DFT results

formula & space group & case & functional & remark & result \\
\hline
Hf2WTiO8 & C2 & S substituting for O (next to 2 Hf and 1 W), 1 in 24 & r2SCAN meta-GGA & - & a-axis lattice constant 5.602 angstrom; cell length b 10.21 angstrom; unit cell dimension c 5.594 angstrom; average of the 3 shortest interatomic distances from the doping site 2.411 angstrom; relative change in volume per atom 1.935 % \\
Y3MnAl3Si2 & P-62m & - & DFT-LDA & not the ground state & mean atomic volume 18.2 Å³ per atom \\
Ge2 Ni2 Zr1 & I4/mmm & - & PET-OMat-S (machine-learned potential) & - & G_VRH 46.96 GPa; Hill Young's modulus EH 127.8 GPa; single-crystal elastic constant C11 193.1 GPa; single-crystal elastic constant C12 113.2 GPa; single-crystal elastic constant C13 141.0 GPa; single-crystal elastic constant C33 213.5 GPa \\
Ba1 Ga1 Ge1 & P63/mmc & - & r2SCAN meta-GGA & - & near-Fermi-level density of states (DOS, window half-width ≈ 0.4 eV) 0.414 states/eV per atom \\
As5 Ga2 In3 (1 0 0) & C2 & 18.7 Å film & r2SCAN meta-GGA & - & γ_surf 1.00 J m-2 \\
Se3 W1 & P21/m & - & r2SCAN+rVV10 & - & mean atomic volume 20.7 Å³ per atom \\
Pt5 W1 Zn4 & P4/mmm & - & DFT (PBEsol) & without LO-TO splitting & highest Γ-point phonon frequency 218 cm^-1 \\
PdNi3 & R-3m & (11-20) surface, 7.7 Å film & r2SCAN meta-GGA & - & total magnetic moment per atom 0.64 μB/atom \\
Mg1 S3 Sr2 (10-10) & P-3m1 & 7.0 Å film & r2SCAN+D3(BJ) & - & electron affinity χ 2.33 eV \\
inverse Heusler Fe2CoGe & - & - & MACE-MPA-0 (machine-learned potential) & - & longitudinal sound velocity vl (polycrystalline) 6.045 km s⁻¹; vt (polycrystal) 3.043 km s⁻¹; ΘD (elastic) 445.8 K \\
Ir2 Ti3 W1 & P4/mmm & - & PET-OMat-S (machine-learned potential) & - & G_VRH 48.71 GPa; Hill Young's modulus EH 135.5 GPa; single-crystal elastic constant C11 240.8 GPa; single-crystal elastic constant C12 231.1 GPa; single-crystal elastic constant C13 143.3 GPa; single-crystal elastic constant C33 347.9 GPa \\
S4 V3 & P63/m & nitrogen incorporated on the sulfur sublattice (4-fold site), 1 in 16 & r2SCAN+D3(BJ)-ATM & doubtful: it includes the strain energy of another functional's geometry & substitution energy 1.28 eV \\
YFe2O4 & C2/m & neutral Fe interstitial, 28-atom cell & r2SCAN meta-GGA & - & total magnetization of the cell 3.998 Bohr magnetons; maximum atom-resolved spin moment 3.653 Bohr magnetons \\
N2 Ti1 Zr2 & C2/m & - & r2SCAN meta-GGA & - & near-Fermi-level density of states (DOS, window half-width ≈ 0.4 eV) 0.412 states/eV per atom \\
Ge4 S1 Se6 Sn4 Te1 & Pm & - & r2SCAN meta-GGA & - & theoretical band gap Eg 0.29 eV \\
Ca4 Ge1 S5 (1 0 0) & I4 & 17.7 Å film & DFT (PBEsol) & - & ionization potential (IP) 4.30 eV \\
Al1 Ga3 P2 Sb2 (11-20) & R3m & 4.1 Å film & HSE06 hybrid DFT & - & theoretical direct gap Eg,dir 2.384 eV \\
Ba1 Rh2 Si2 (0 1 0) & P21/c & 10.0 Å film & r2SCAN meta-GGA & - & γ_surf 1.33 J m-2 \\
Mg3ZnAl3Ge2 & P-62m & (10-10) surface, 11.7 Å film & r2SCAN meta-GGA & - & ⟨dNN⟩ 2.636 angstrom; extent of the slab's atomic coordinates along the surface normal 10.18 angstrom; minimum interatomic distance 2.560 angstrom \\
Ta2 W3 & R-3m & neutral tungsten-site vacancy (next to 4 Ta and 4 W), 35-atom cell & WC & - & near-Fermi-level density of states (DOS, window half-width ≈ 0.4 eV) 0.577 states/eV per atom \\
Li2 O4 Pb1 Rb2 (0 1 0) & C2/m & 6.9 Å film & r2SCAN meta-GGA & - & electron affinity χ 2.98 eV \\
C4 Si3 Ti1 (0 1 0) & Cm & 6.3 Å film & DFT (PBEsol) & - & ionization potential (IP) 5.01 eV \\
Pt1 Se1 Te1 & C2/m & bromine incorporated on the tellurium sublattice, 1 in 12 & r2SCAN meta-GGA & doubtful: it includes the strain energy of another functional's geometry & substitution energy 0.14 eV \\
Ge3 Pd2 Si1 Ti4 & Amm2 & - & DFT-LDA & - & near-Fermi-level density of states (DOS, window half-width ≈ 0.4 eV) 0.658 states/eV per atom; enthalpy of mixing ΔH_mix from the P4/mbm end members Ti2PdSi2 and Ti2PdGe2 2.269 meV per atom \\